* amorphous In65Zn28Ga7 oxide: r²SCAN (remark: a learned potential made the glass) zero-frequency dielectric constant 14.9
* amorphous Sb34Te36Se30: r2SCAN with HSE06's shift (remark: a learned potential made the glass; this method failed a lab check: Tauc gap, between like materials) calculated Tauc-plot optical bandgap 0.771 eV